Simulation summary

Formula; Space group; Case; Functional; Density of states within about 0.2 eV of the Fermi energy [states/eV per atom]
Nb8Au; I4/mmm; -1% biaxial strain in the (001) plane; OFR2; 0.906